DFT results

formula, space group, method, result
La2FePtO6, P-1, r2SCAN+U, energy separation to the next valence band of the same spin 0.73 eV
Bi2AuF12, P-1, r2SCAN+rVV10, energy separation to the next valence band of the same spin 0.44 eV
Fe2OF2, C2/c, r2SCAN+U, energy separation to the next valence band of the same spin 0.00 eV
Cs2SrVCl6, Fm-3m, r2SCAN+U+rVV10, energy separation to the next valence band of the same spin 0.00 eV
FrCmSe4, P4/nbm, r2SCAN+rVV10, energy separation to the next valence band of the same spin 0.57 eV
Tl3Bi2NpS6, C2/m, r2SCAN+rVV10, energy separation to the next valence band of the same spin 0.11 eV
Rb4La3CeSe8, R-3m, r2SCAN+rVV10, energy separation to the next valence band of the same spin 1.52 eV; splitting between the highest spin-up and highest spin-down valence states 1.50 eV
Tl3Mg2USe6, C2/m, r2SCAN+rVV10, energy separation to the next valence band of the same spin 0.14 eV
Tl2YPuO6, Fm-3m, DFT-r2SCAN, energy separation to the next valence band of the same spin 0.57 eV
ZnPtF5, C2/c, DFT-r2SCAN, energy separation to the next valence band of the same spin 0.64 eV
CuSn(BO3)2, P-1, DFT-r2SCAN, energy separation to the next valence band of the same spin 0.00 eV
LiNpO2(AsO4), P-1, DFT-r2SCAN, energy separation to the next valence band of the same spin 0.05 eV; splitting between the highest spin-up and highest spin-down valence states 0.86 eV
Ac3WO7, Cmcm, r2SCAN+U, energy separation to the next valence band of the same spin 1.88 eV
KCu2F5, C2/c, DFT-r2SCAN, energy separation to the next valence band of the same spin 0.55 eV
SrLaMnTaO6, Pc, r2SCAN+U, energy separation to the next valence band of the same spin 0.00 eV
Cs2NiIrO6, P-3m1, r2SCAN+U, energy separation to the next valence band of the same spin 0.00 eV
TlPdRhF6, P312, DFT-r2SCAN, energy separation to the next valence band of the same spin 0.05 eV
Ba2Fe2As4O11, I4/mcm, r2SCAN+U, energy separation to the next valence band of the same spin 0.00 eV
Na3Tl3NiBr8, R-3m, r2SCAN+U+rVV10, energy separation to the next valence band of the same spin 0.28 eV
Ag2HfF8, P-3m1, DFT-r2SCAN, energy separation to the next valence band of the same spin 0.00 eV
Ba2MnTaO6, Pnma, r2SCAN+U, energy separation to the next valence band of the same spin 0.52 eV
CaV2O4, C2221, r2SCAN+U, energy separation to the next valence band of the same spin 0.02 eV
spinel manganese gallate, -, r2SCAN+U, energy separation to the next valence band of the same spin 0.00 eV
Ba3Ti4O9, C2, r2SCAN+U, energy separation to the next valence band of the same spin 0.11 eV